Computed values

compound  symmetry  method  remark  energy of mixing from In3Al3S2Te4 and In3Al3Se2Te4 in the Cm structure [meV/atom]
Al3In3SSeTe4  Cm, #8  PET-MAD-S 1.6 (machine-learned potential)  doubtful: it includes the strain energy of another functional's geometry  -0.269